triclinic Li2InGaSe2Te2 in No. 1 was studied in PBEsol, where its volume per atom equals 27.3 Å^3/atom.

Within rev-vdW-DF2, rhombohedral Ga2Se2S in No. 160 is found to have a minimum optical phonon frequency ω_min at the Γ point (imaginary modes negative) of 34.87 1/cm.

FePd4Ni4 in C2/m was studied in PBEsol, where its electronic DOS in a window of about ±0.2 eV centered on the Fermi energy equals 1.140 states/eV per atom, its near-EF spin polarization equals -71.38 % and its largest atomic spin magnetic moment equals 3.119 Bohr magnetons.

trigonal Li2ReI6 in No. 162 was studied in rVV10 (remark: not the ground state; doubtful), where its hole eff. mass (directional harmonic avg.) equals 1.149 m_e.

Ge4Sn4S2Te5Se in P2/m (-1.5% biaxial strain in the (001) plane) was studied in SOGGA, where its energy difference ΔE with respect to the unstrained lattice equals 3.081 meV per atom and its mean in-plane normal stress in the tension-positive convention equals -1.266 GPa.

tetragonal ZrGeO4 in No. 141 (keeping the UGeO4 lattice) was studied in r2SCAN, where its theoretical energy gap equals 4.10 eV.

Within optB88-vdW, orthorhombic HfZr2PtAu2Al3 in No. 38 (ε_biax = -3% in the (001) plane) is found to have an electronic DOS in a window of about ±0.2 eV centered on the Fermi energy of 0.378 states/eV per atom, an energy difference ΔE with respect to the unstrained lattice of 25.33 meV per atom and a mean in-plane normal stress in the tension-positive convention of -7.450 GPa.

Within HSE06, FeCoO4 in Imm2 (on the lattice of FeIrO4) is found to have a magnetic moment of 0.17 μ_B/atom.

Within TM, cubic Be5Fe in No. 216 is found to have a magnetic moment of 0.26 μ_B/atom.

orthorhombic ordered Sn0.25Si0.25Ge0.5 in No. 38 was studied in HSE06, where its theoretical minimum direct energy gap equals 0.612 eV.

Within LDA, Mg2Co2Ge in P4/mbm (remark: doubtful: it includes the strain energy of another functional's geometry) is found to have a formation energy of -0.21 eV/atom.

monoclinic C9H10P2 in No. 4 was studied in r2SCAN+D3(BJ), where its formation energy equals 0.06 eV/atom.

Within r2SCAN, monoclinic PbPtO4 in No. 10 is found to have a volume per atom of 12.4 Å^3/atom.

Within HSE06, orthorhombic Hf2Nb3WN6 in No. 38 is found to have a theoretical energy gap of 0.00 eV.

rhombohedral Ba3RuS6 in No. 167 was studied in r2SCAN, where its volume per atom equals 28.0 Å^3/atom.

Within PBEsol, cubic CrAu3 in No. 221 (ε_biax = -2% in the (001) plane) (remark: doubtful) is found to have a magnetocrystalline anisotropy energy E_MCA (positive favors an easy axis) of 0.094 meV per atom, a MAE per unit volume (positive for easy-axis anisotropy) of 0.925 MJ/m³ and an energy difference ΔE with respect to the unstrained lattice of 4.789 meV per atom.

orthorhombic PbCd2HgSe4 in No. 39 was studied in r2SCAN, where its volume per atom equals 31.6 Å^3/atom.

Within MACE-MPA-0+D3(BJ) (machine-learned potential), orthorhombic ScHSSe in No. 36 is found to have a formation energy of -1.22 eV/atom.

tetragonal K2TeCl4Br2 in No. 139 was studied in r2SCAN, where its hole eff. mass (directional harmonic avg.) equals 1.324 m_e.

MnFeCo3PtNi2 in P2/m was studied in PET-OMat-S (machine-learned potential), where its volume per atom equals 11.8 Å^3/atom.

Within PBEsol, monoclinic Ba2Pd2TeSeO12 in No. 5 (remark: without LO-TO splitting) is found to have an ω_max(Γ) of 660 1/cm.

Within PET-OMAD-S (machine-learned potential), monoclinic ordered GeSe0.25Te0.75 in No. 8 is found to have a shear modulus (VRH average) of 26.33 GPa, an isotropic Young's modulus in the Voigt–Reuss–Hill (VRH) scheme of 65.18 GPa, an isotropic Poisson ratio (VRH) of 0.238, a vL (polycrystal) of 3.508 km/s, a polycrystalline transverse sound velocity of 2.058 km/s and a Debye temperature from elastic wave velocities of 231.9 K.

Hf2Sn2C3O in R-3m (at 15 GPa) was studied in HSE06, where its volume per atom equals 12.2 Å^3/atom.

rhombohedral La5Y3Sb8 in No. 166 was studied in r2SCAN, where its a-axis length equals 9.102 angstrom, its cell length c equals 22.26 angstrom, its density ρ equals 6.037 g/cm^3 and its mean distance to the closest neighbouring atom equals 3.189 angstrom.